α-quartz SiO2 (P3221), As on Si's site next to B on Si's site, charge -1, spin 1/2, about C1 symmetry, nucleus: O with 1 Si at 1.60 Å and 1 As at 1.89 Å, 1.89 Å from the atom with the most spin / HSE06 (remark: this charge is never the stable one) / isotropic hyperfine interaction with the oxygen-17 nucleus: -154 MHz / oxygen-17 anisotropic hyperfine constant b, defined by A∥ = a + 2b: -36.5 MHz / ¹⁷O quadrupole coupling constant: -5.81 MHz / EFG asymmetry parameter η: 0.65 / integrated spin magnetization in the atom's Voronoi volume: 0.218 electrons / atomic s spin population ρs (PAW sphere): 0.018 electrons